First-principles data

With HSE06 hybrid DFT, we obtain for tetragonal Ba2NiH4 (I4/mmm) a volume of 17.0 Å³/atom.
With HSE06 hybrid DFT, we obtain for a (001) thin film of ZrAuAl2 (about 13 Å thick (on the ordered crystal's own axes), with In for the outermost Al) a density of states within about 0.2 eV of the Fermi level of 0.537 states/eV per atom.